Computed values

Q: What does DFT-PBE give for the (001) surface of Ta2NbGe6 in C222 (13.6 Å film)?
A: The work function φ is 4.4 eV.

Q: What does PBE+D3(BJ) give for a two-dimensional (2D) nanosheet of NbSSe in P3m1 (1 layer) (remark: doubtful)?
A: The work function φ is 4.8 eV.

Task: estimate the r2SCAN+D3(BJ) result for a two-dimensional (2D) nanosheet of Sn2S2SeTe in Cm (1 layer) (remark: doubtful).
Answer: work function φ 5.7 eV

Task: estimate the PBE+D2 result for a two-dimensional (2D) nanosheet of NiSO in R3m (2 layers) (remark: doubtful).
Answer: work function φ 5.4 eV

Task: estimate the DFT (LDA) result for the (11-20) SnBeAs2 surface in R3m (6.0 Å film).
Answer: work function φ 5.5 eV

Q: What does DFT-r2SCAN give for the (010) Al6NbTa surface in C2/m (9.6 Å film)?
A: The work function φ is 4.4 eV.

Q: What does r2SCAN+rVV10 give for a two-dimensional (2D) nanosheet of TiSeTe in P3m1 (2 layers) (remark: doubtful)?
A: The work function φ is 4.8 eV.

Q: What does DFT-PBEsol give for the (10-10) surface of Li5Mg in P-62m (4.6 Å film)?
A: The work function φ is 3.0 eV.